Formula  Space group  System  Method  Remark  Result
GaN  P63mc  Ni on Ga's site at the threading edge (a-type) dislocation, Burgers vector 1/3⟨11-20⟩, line along [0001], glide plane (1-100), core structure: 8 ring, one defect per 10.4 Å of line  HSE06 on r²SCAN geometries  not checked against measurements  thermodynamically stable defect charge state at the core, midgap Fermi level -1 e; most stable charge state in the bulk with the Fermi level at mid-gap 0.00 e; 0/-1 charge-state transition energy at the dislocation core, referenced to the bulk valence band edge 1.50 eV; charge transition level ε(0/-1) in the bulk, relative to the VBM 1.67 eV
amorphous MgAl2O4 with one added Ir atom  -  Fermi level at mid-gap  PBEsol on r²SCAN geometries  not checked against measurements; a learned potential made the glass  q of the most stable charge state 1 e
amorphous ZnSnO3 with one added Co atom  -  Fermi level at mid-gap  DD-PBE0 on r²SCAN geometries  not checked against measurements; a learned potential made the glass  q of the most stable charge state 3 e
silicon carbide  P63mc, No. 186  substitutional Sc on the Si site at the C core of the basal 90° Shockley partial dislocation, 4H polytype, Burgers vector 1/3⟨1-100⟩, line along ⟨11-20⟩, glide plane (0001), core structure: glide set, with the double-period reconstruction, one defect per 12.3 Å of line  HSE06 on r²SCAN geometries  not checked against measurements  thermodynamically stable defect charge state at the core, midgap Fermi level -1 e; most stable charge state in the bulk with the Fermi level at mid-gap -1 e; 0/-1 charge-state transition energy at the dislocation core, referenced to the bulk valence band edge 1.17 eV; charge transition level ε(0/-1) in the bulk, relative to the VBM 0.38 eV
silicon  Fd-3m, No. 227  Ag substituting for Si at the 90° Shockley partial, Burgers vector 1/6⟨112⟩, line along ⟨110⟩, glide plane (111), core structure: glide set, with the double-period reconstruction, one defect per 15.4 Å of line  HSE06 on r²SCAN geometries  not checked against measurements  thermodynamically stable defect charge state at the core, midgap Fermi level -1 e; most stable charge state in the bulk with the Fermi level at mid-gap 0.00 e; +1/0 charge-state transition energy at the dislocation core, referenced to the bulk valence band edge 0.28 eV; 0/-1 charge-state transition energy at the dislocation core, referenced to the bulk valence band edge 0.40 eV; charge transition level ε(+1/0) in the bulk, relative to the VBM 0.16 eV; charge transition level ε(0/-1) in the bulk, relative to the VBM 0.78 eV
an extra Sn atom in amorphous Ta2O5  -  Fermi level at mid-gap  PBEsol on r²SCAN geometries  not checked against measurements; a learned potential made the glass  q of the most stable charge state 2 e
gallium phosphide  F-43m, No. 216  Zn_i at the Ga core of the Lomer edge dislocation, Burgers vector 1/2⟨110⟩, line along ⟨110⟩, glide plane (001), core structure: 5/7 ring, one defect per 15.4 Å of line  HSE06 on r²SCAN geometries  not checked against measurements; the crystal between the cell's cores is strongly sheared  thermodynamically stable defect charge state at the core, midgap Fermi level 0.00 e; most stable charge state in the bulk with the Fermi level at mid-gap 2 e; +2/0 charge-state transition energy at the dislocation core, referenced to the bulk valence band edge 1.06 eV; charge transition level ε(+2/0) in the bulk, relative to the VBM 1.26 eV
extra Ni atom in borophosphosilicate glass with 3 B and 2 P per 14 Si  -  Fermi level at mid-gap  PBEsol on r²SCAN geometries  not checked against measurements; the glass is a bond-switching model  q of the most stable charge state 1 e
gallium arsenide  F-43m, No. 216  substitutional C on the As site at the As-core vacancy-type Frank partial, Burgers vector 1/3⟨111⟩, line along ⟨110⟩, fault plane (111), lowest core structure found, one defect per 16.0 Å of line  HSE06 on r²SCAN geometries  not checked against measurements  thermodynamically stable defect charge state at the core, midgap Fermi level -1 e; most stable charge state in the bulk with the Fermi level at mid-gap -1 e
an extra Fe atom in fluorosilicate glass (SiOF) with 7% F  -  Fermi level at mid-gap  HSE06 on r²SCAN geometries  not checked against measurements; the glass is a bond-switching model  q of the most stable charge state 1 e
amorphous HfO2 with one added Ga atom  -  Fermi level at mid-gap  HSE06 on r²SCAN geometries  not checked against measurements; a learned potential made the glass  q of the most stable charge state 3 e
amorphous TiSi2O6 with one added Rh atom  -  Fermi level at mid-gap  HSE06 on r²SCAN geometries  not checked against measurements; a learned potential made the glass  q of the most stable charge state 1 e